With rev-vdW-DF2, we obtain for atomic I adsorbed on Ru/Si-terminated CsCl-type RuSi(110) a shortest I-Ru distance (adsorbate I, surface Ru) of 2.83 Å.

Calculations on HI adsorbed on bare RuAl(110) (coverage 1.00 per nm², intact) with r2SCAN+rVV10 (remark: at best metastable, as a reacted form is lower in r2SCAN+rVV10) yield a shortest adsorbate–surface I–Ru distance of 2.72 Å and a largest I-H bond length change upon adsorption of 0.063 Å.

With r2SCAN+rVV10, we obtain for SiI4 adsorbed on bare Ru(0001) (coverage 0.99 per nm², reacted: split into Si (on Ru) and 4 × I (on Ru), 4 I-Si bonds opened) a shortest adsorbate–surface I–Ru distance of 2.68 Å and a shortest adsorbate–surface Si–Ru distance of 2.30 Å.